{"compound": "As2In3Sb", "space_group": "Immm", "system": "under biaxial strain of +1% in the (001) plane", "method": "PET-OMAD-S (machine-learned potential)", "total energy per atom referenced to zero strain [meV per atom]": 1.138, "average in-plane stress (tensile positive) [GPa]": 0.756}
{"compound": "Ga7Pt2Sc", "space_group": "I4/mmm", "system": "under biaxial strain of -2.4% in the (110) plane", "method": "GGA-PBEsol", "remark": "doubtful", "total energy per atom referenced to zero strain [meV per atom]": 9.096}
{"compound": "Ga5NiPdSr", "space_group": "Imm2", "system": "shear strain of +4.5% between the [100] and [001] directions", "method": "PET-OMat-S (machine-learned potential)", "total energy per atom referenced to zero strain [meV per atom]": 3.476, "σ_shear [GPa]": 1.338}
{"compound": "Al6Co5Pd", "space_group": "Cmmm", "system": "uniaxial strain ∥ [010]: +1.5%, transverse dimensions constant", "method": "PET-OMat-S (machine-learned potential)", "total energy per atom referenced to zero strain [meV per atom]": 2.405, "axial stress under uniaxial loading (tensile positive) [GPa]": 4.167}
{"compound": "CdS2Se3Zn4", "space_group": "R3m", "system": "under biaxial strain of -1.2% in the (0001) plane", "method": "PET-OMat-S (machine-learned potential)", "total energy per atom referenced to zero strain [meV per atom]": 2.437, "average in-plane stress (tensile positive) [GPa]": -1.417}
{"compound": "Mg2N4SiSn", "space_group": "I-4", "system": "under biaxial strain of -3% in the (001) plane", "method": "r²SCAN", "total energy per atom referenced to zero strain [meV per atom]": 12.37, "average in-plane stress (tensile positive) [GPa]": -5.687}
{"compound": "Cd2HgS4Zn", "space_group": "Pm", "system": "under biaxial strain of +3% in the (001) plane", "method": "Stillinger-Weber (force field)", "total energy per atom referenced to zero strain [meV per atom]": 15.80, "average in-plane stress (tensile positive) [GPa]": 3.500}
{"compound": "Co3MoSi4", "space_group": "R3", "system": "(10-10) biaxial strain, ε_∥ = +3%, ε_⊥ = 0", "method": "r²SCAN", "remark": "doubtful", "total energy per atom referenced to zero strain [meV per atom]": 29.07}
{"compound": "S", "space_group": "P21/c", "system": "+2% biaxial strain in the (010) plane, other dimensions held", "method": "rev-vdW-DF2", "total energy per atom referenced to zero strain [meV per atom]": 0.563, "average in-plane stress (tensile positive) [GPa]": 0.464}
{"compound": "GaGeMn", "space_group": "P4/nmm", "system": "(001) biaxial strain, ε_∥ = +2%, ε_⊥ = 0", "method": "SevenNet-l3i5 (machine-learned potential)", "total energy per atom referenced to zero strain [meV per atom]": 7.039, "average in-plane stress (tensile positive) [GPa]": 3.408}
{"compound": "3R-CuO2Sc", "system": "(0001) biaxial strain, ε_∥ = +4.5%, ε_⊥ = 0", "method": "PBEsol+U", "total energy per atom referenced to zero strain [meV per atom]": 40.74, "average in-plane stress (tensile positive) [GPa]": 10.85}
{"compound": "ordered Cs1.5Rb1.5Bi", "space_group": "P3m1", "system": "(0001) biaxial strain, ε_∥ = +1.6%, ε_⊥ = 0", "method": "r²SCAN", "total energy per atom referenced to zero strain [meV per atom]": 1.978, "average in-plane stress (tensile positive) [GPa]": 0.369}
{"compound": "Co3NiPd2Pt2", "space_group": "I-4m2", "system": "under biaxial strain of +1.5% in the (100) plane", "method": "EAM (force field)", "total energy per atom referenced to zero strain [meV per atom]": 3.314, "average in-plane stress (tensile positive) [GPa]": 2.662}
{"compound": "CuGaO6Si2", "space_group": "R3", "system": "under biaxial strain of -1% in the (0001) plane", "method": "GGA-PBEsol", "total energy per atom referenced to zero strain [meV per atom]": 3.298, "average in-plane stress (tensile positive) [GPa]": -5.196}
{"compound": "Ru3Ni", "space_group": "Pmm2", "system": "+1.5% biaxial strain in the (001) plane, other dimensions held", "method": "CHGNet 0.3.0 (machine-learned potential)", "total energy per atom referenced to zero strain [meV per atom]": 9.992, "average in-plane stress (tensile positive) [GPa]": 7.988}
{"compound": "wurtzite TeZn", "space_group": "P63mc", "system": "(11-20) biaxial strain, ε_∥ = +3%, ε_⊥ = 0", "method": "Stillinger-Weber (force field)", "total energy per atom referenced to zero strain [meV per atom]": 18.76, "average in-plane stress (tensile positive) [GPa]": 3.467}
{"compound": "CGe6Si5", "space_group": "P3m1", "system": "+1.5% uniaxial deformation along [0001]", "method": "PET-OMat-S (machine-learned potential)", "total energy per atom referenced to zero strain [meV per atom]": 2.221, "axial stress under uniaxial loading (tensile positive) [GPa]": 2.334}
{"compound": "Au2GaMg2", "space_group": "Immm", "system": "under biaxial strain of +1% in the (010) plane", "method": "PET-MAD-S 1.6 (machine-learned potential)", "total energy per atom referenced to zero strain [meV per atom]": 1.200, "average in-plane stress (tensile positive) [GPa]": 1.028}
{"compound": "La4Co2ZnCd2", "space_group": "Pm", "system": "+3% biaxial strain in the (001) plane, other dimensions held", "method": "MACE-MPA-0 (machine-learned potential)", "total energy per atom referenced to zero strain [meV per atom]": 14.95, "average in-plane stress (tensile positive) [GPa]": 2.916}
{"compound": "Al3GaP2Sb2", "space_group": "Cm", "system": "under biaxial strain of +2% in the (001) plane", "method": "GGA-PBEsol", "total energy per atom referenced to zero strain [meV per atom]": 7.061, "average in-plane stress (tensile positive) [GPa]": 2.271}
{"compound": "Ba2LaO6Sb", "space_group": "R-3", "system": "(0001) biaxial strain, ε_∥ = -1.5%, ε_⊥ = 0", "method": "rSCAN", "total energy per atom referenced to zero strain [meV per atom]": 7.941, "average in-plane stress (tensile positive) [GPa]": -5.046}
{"compound": "As2GeTe4", "space_group": "R-3m", "system": "-1% uniaxial deformation along [11-20]", "method": "r2SCAN+rVV10", "total energy per atom referenced to zero strain [meV per atom]": 0.702, "axial stress under uniaxial loading (tensile positive) [GPa]": -0.832}
{"compound": "CoNiIn12", "space_group": "I4/mmm", "system": "+0.75% biaxial strain in the (110) plane", "method": "r²SCAN", "remark": "doubtful", "total energy per atom referenced to zero strain [meV per atom]": 0.861}
{"compound": "ordered SrSe0.25Te0.75", "space_group": "Cmmm", "system": "+2.4% uniaxial deformation along [100]", "method": "PET-MAD-S 1.6 (machine-learned potential)", "total energy per atom referenced to zero strain [meV per atom]": 3.178, "axial stress under uniaxial loading (tensile positive) [GPa]": 1.183}
{"compound": "GaInSSe", "space_group": "R3m", "system": "under biaxial strain of +1.6% in the (0001) plane", "method": "rVV10", "total energy per atom referenced to zero strain [meV per atom]": 3.518, "average in-plane stress (tensile positive) [GPa]": 1.306}
{"compound": "CNS2Y4", "space_group": "P2/m", "system": "(001) biaxial strain, ε_∥ = +1.6%, ε_⊥ = 0", "method": "PET-MAD-S 1.6 (machine-learned potential)", "total energy per atom referenced to zero strain [meV per atom]": 7.282, "average in-plane stress (tensile positive) [GPa]": 3.835}
{"compound": "AgBaBiSr", "space_group": "F-43m", "system": "under biaxial strain of +1% in the (111) plane", "method": "LDA", "total energy per atom referenced to zero strain [meV per atom]": 1.262, "average in-plane stress (tensile positive) [GPa]": 0.668}
{"compound": "Al4BaO7", "space_group": "C2/c", "system": "+2.4% uniaxial deformation along [001]", "method": "rigid-ion Morse (force field)", "total energy per atom referenced to zero strain [meV per atom]": 2.746, "axial stress under uniaxial loading (tensile positive) [GPa]": 2.881}
{"compound": "tetradymite-type Bi2SeTe2", "system": "uniaxial strain ∥ [11-20]: +4.5%, transverse dimensions constant", "method": "optB86b-vdW", "total energy per atom referenced to zero strain [meV per atom]": 13.88, "axial stress under uniaxial loading (tensile positive) [GPa]": 2.909}
{"compound": "CoMnNi8Pd2", "space_group": "P-1", "system": "under biaxial strain of +0.8% in the (001) plane", "method": "PET-OMat-S (machine-learned potential)", "total energy per atom referenced to zero strain [meV per atom]": 1.493, "average in-plane stress (tensile positive) [GPa]": 2.508}
{"compound": "Ca2GeSe8SnSr4", "space_group": "C2/m", "system": "shear strain of +3.6% between the [001] and [010] directions", "method": "r²SCAN", "total energy per atom referenced to zero strain [meV per atom]": 5.639, "σ_shear [GPa]": 1.771}
{"compound": "ClHOSr", "space_group": "P63mc", "system": "under biaxial strain of +1.5% in the (11-20) plane", "method": "MACE-MPA-0 (machine-learned potential)", "total energy per atom referenced to zero strain [meV per atom]": 1.580, "average in-plane stress (tensile positive) [GPa]": 0.854}